DFT results

When gaseous Ti(hmds)(OMe)3 (hmds: bis(trimethylsilyl)amido) is calculated with PBE0-D3(BJ), the interatomic distance between the central titanium atom and the nitrogen atom of the ligand is 1.912 Å, the shortest Ti–O bond distance between the central atom and a ligand is 1.780 Å, the longest Ti–O coordination distance at the Ti center is 1.804 Å, the IAO partial charge of the central Ti atom is 1.47 e and the QTAIM atomic charge q(Ti) at the central atom is 2.28 e.

When the product complex of the gas-phase silylation Ti(N(CH3)2)2Cl2 + SiH4 → Ti(N(CH3)2)(SiH3)Cl2 + HN(CH3)2 (singlet) is calculated with ωB97X-D3(BJ), the length of the Ti–N bond that is cleaved in the reaction is 2.32 Å, the Mayer bond order for the titanium–nitrogen bond that undergoes cleavage in the reaction is 0.35, the length of the H–Si bond that is cleaved in the reaction is 3.03 Å, the Mayer bond order for the hydrogen–silicon bond that undergoes cleavage in the reaction is 0.00, the Ti–Si distance (bond formed in the reaction) is 2.52 Å and the Ti-Si Mayer bond order (bond formed by the reaction) is 0.92.